PET-OMAD-S (machine-learned potential) gives Hf2TiN3 (space group C2/m) (C2/m order) a heat of formation of -1.9 eV/atom.